Computed values

Formula  Method  Remark  Result
single Cr adatom on monolayer h-BN  PBEsol  the same calculation in r2SCAN+rVV10 missed its lab check on metal adatoms  adatom adsorption energy, E_ads = E(slab+atom) − E(slab) − E(atom) -0.204 eV
bond scission in SiFI3* yielding SiI3* + F* on Si-terminated HfSi(210) (axes chosen so that b < c < a)  harmonic transition-state theory on optB88-vdW//rev-vdW-DF2  the same calculation in rev-vdW-DF2 missed its lab check on barriers; it probably has a faster way to split  base-10 logarithm of the reactive sticking coefficient at 300 °C 0.0